DFT results

formula, space group, system, method, remark, result
PdNiGeSi, Pmn2₁, +0.8% isotropic strain within the (001) plane, DFT-PBEsol, -, density of states within about 0.2 eV of the Fermi energy 0.256 states/eV per atom; strain energy 1.240 meV atom⁻¹; average in-plane stress (σ_xx + σ_yy)/2 (tensile > 0) 1.886 GPa
PbSnBi2, R3m, at 6 GPa, DFT-PBE, -, density of states within about 0.2 eV of the Fermi energy 0.527 states/eV per atom
Fe₅Co₂PtNi₂, P4/mmm, -, DFT-PBE, -, density of states within about 0.2 eV of the Fermi energy 1.090 states/eV per atom; spin polarisation in the vicinity of the Fermi level -72.39 %; largest on-site spin moment 2.880 μB
Cr₄GaTlC₂, P6̄m2, -, RPBE, -, density of states within about 0.2 eV of the Fermi energy 0.999 states/eV per atom
CeCu₃GaAl, P2/m, "biaxially strained by +2.4% in the (010) plane, cell otherwise fixed", DFT (LDA), doubtful, density of states within about 0.2 eV of the Fermi energy 1.155 states/eV per atom
VRuO₄, Cmmm, "biaxially strained by +2% in the (001) plane, cell otherwise fixed", DFT-PBEsol, -, density of states within about 0.2 eV of the Fermi energy 0.593 states/eV per atom; strain energy 15.24 meV atom⁻¹; average in-plane stress (σ_xx + σ_yy)/2 (tensile > 0) 11.77 GPa
Cr₃GaB₄, Pmmm, -, DFT (LDA), -, density of states within about 0.2 eV of the Fermi energy 0.570 states/eV per atom
Hf₄Zr₃Mn, Pmm2, "[001], [010] shear strain component = +3.38%", BLYP, -, density of states within about 0.2 eV of the Fermi energy 1.012 states/eV per atom; spin polarisation in the vicinity of the Fermi level 6.25 %; largest on-site spin moment 3.276 μB
TaNbCN, P4/mmm, -1.2% isotropic strain within the (001) plane, DFT (LDA), -, density of states within about 0.2 eV of the Fermi energy 0.381 states/eV per atom; mean Fermi velocity ⟨v_F⟩ 8.695 10⁵ m/s
TiWO5, Amm2, +4.5% uniaxial strain along [001], DFT-r2SCAN, doubtful, density of states within about 0.2 eV of the Fermi energy 0.051 states/eV per atom
arsenic monosulfide, Fm3̄m, -, MS2, doubtful, density of states within about 0.2 eV of the Fermi energy 0.688 states/eV per atom; mean Fermi velocity ⟨v_F⟩ 11.15 10⁵ m/s
Hf₂CoNi₃Si₄, C222, -, DFT (LDA), doubtful: the smearing may have much effect on the result, density of states within about 0.2 eV of the Fermi energy 0.691 states/eV per atom; largest on-site spin moment 0.000 μB
BaPd₂CSe, P4mm, -1% isotropic strain within the (100) plane, DFT-PBEsol, -, density of states within about 0.2 eV of the Fermi energy 0.357 states/eV per atom; strain energy 1.464 meV atom⁻¹; average in-plane stress (σ_xx + σ_yy)/2 (tensile > 0) -1.038 GPa
Ag₃Cd, Pnnm, -0.5% isotropic strain within the (100) plane, DFT-PBEsol, -, density of states within about 0.2 eV of the Fermi energy 0.269 states/eV per atom; strain energy 0.489 meV atom⁻¹; average in-plane stress (σ_xx + σ_yy)/2 (tensile > 0) -0.770 GPa
B1 zirconium nitride, -, -, DFT (LDA), -, density of states within about 0.2 eV of the Fermi energy 0.321 states/eV per atom; mean Fermi velocity ⟨v_F⟩ 10.51 10⁵ m/s
Ni6Sn2BiSb, Pmm2, -, DFT-r2SCAN, -, density of states within about 0.2 eV of the Fermi energy 0.492 states/eV per atom
CrWN₂, Pmm2, uniaxial [010] strain of +2%, DFT-PBEsol, -, "density of states within about 0.2 eV of the Fermi energy 0.639 states/eV per atom; mean Fermi velocity ⟨v_F⟩ 3.351 10⁵ m/s; strain energy 6.812 meV atom⁻¹; σ (uniaxial, tension positive) 11.86 GPa"
VTaSi2, Pmm2, -, DFT-PBEsol, -, density of states within about 0.2 eV of the Fermi energy 0.511 states/eV per atom; mean Fermi velocity ⟨v_F⟩ 4.323 10⁵ m/s
ThPt₂Ge₂, P4/nmm, -1% isotropic strain within the (001) plane, r²SCAN+D3(BJ), -, density of states within about 0.2 eV of the Fermi energy 0.358 states/eV per atom; average in-plane stress (σ_xx + σ_yy)/2 (tensile > 0) -1.760 GPa
Sb4Bi3Br3, C2/m, -, DFT-PBEsol, -, density of states within about 0.2 eV of the Fermi energy 0.432 states/eV per atom
ordered Sn₀.₂₅Si₀.₂₅Ge₀.₅, P3m1, -2% isotropic strain within the (0001) plane, DFT (LDA), -, density of states within about 0.2 eV of the Fermi energy 0.088 states/eV per atom; strain energy 9.756 meV atom⁻¹; average in-plane stress (σ_xx + σ_yy)/2 (tensile > 0) -3.380 GPa
Pb2GeSi5, Cmm2, -, DFT-r2SCAN, -, density of states within about 0.2 eV of the Fermi energy 0.035 states/eV per atom
bct tin, I4/mmm, -, DFT-r2SCAN, -, density of states within about 0.2 eV of the Fermi energy 0.518 states/eV per atom; mean Fermi velocity ⟨v_F⟩ 16.01 10⁵ m/s
BaSnSbCl, Amm2, at the lattice parameters of PbSnSbCl, DFT (LDA), -, density of states within about 0.2 eV of the Fermi energy 0.284 states/eV per atom; mean Fermi velocity ⟨v_F⟩ 7.099 10⁵ m/s
RuMo₂Al, Fm3̄m, at the lattice parameters of RuCo₂Al, DFT (LDA), -, density of states within about 0.2 eV of the Fermi energy 0.906 states/eV per atom; mean Fermi velocity ⟨v_F⟩ 4.553 10⁵ m/s
Y2Fe2AlSb, Amm2, -, DFT-PBEsol, -, density of states within about 0.2 eV of the Fermi energy 1.015 states/eV per atom; spin polarisation in the vicinity of the Fermi level -10.78 %; largest on-site spin moment 1.699 μB
VNiP, F4̄3m, "[001], [110] shear strain component = +3.6%", DFT-PBEsol, -, density of states within about 0.2 eV of the Fermi energy 0.872 states/eV per atom; mean Fermi velocity ⟨v_F⟩ 1.810 10⁵ m/s; spin polarisation in the vicinity of the Fermi level 56.91 %; largest on-site spin moment 1.303 μB; strain energy 2.341 meV atom⁻¹; stress in shear 1.640 GPa
BaGa2, P4/nmm, -, DFT-PBE, -, density of states within about 0.2 eV of the Fermi energy 0.286 states/eV per atom
Pb2TiNbO6, P4/mmm, -, DFT-PBEsol, -, density of states within about 0.2 eV of the Fermi energy 0.248 states/eV per atom; largest on-site spin moment 0.005 μB
WReS₂Te₂, P6̄m2, -, DFT (LDA), -, density of states within about 0.2 eV of the Fermi energy 0.383 states/eV per atom
ordered TaAs₀.₅P₀.₅, Imm2, -, DFT-r2SCAN, -, density of states within about 0.2 eV of the Fermi energy 0.127 states/eV per atom
Cu₆InBi, Pmm2, -1.5% isotropic strain within the (001) plane, DFT (LDA), -, density of states within about 0.2 eV of the Fermi energy 0.270 states/eV per atom; strain energy 3.357 meV atom⁻¹; average in-plane stress (σ_xx + σ_yy)/2 (tensile > 0) -2.433 GPa